formula; symmetry; case; functional; remark; highest Γ-point phonon frequency [1/cm]
CuAu-I ordered In0.5Ga0.5As; P-4m2; -; r2SCAN meta-GGA; without LO-TO splitting; 249
zinc silicon nitride; R3m; at the lattice parameters of ZnGeN2; DFT-LDA; without LO-TO splitting; 939
RuNiAl4; R-3m; -; PET-OMat-S (machine-learned potential); without LO-TO splitting; 307
Pb3ZrTi2O9; Cmm2; -; DFT (PBE); without LO-TO splitting; 751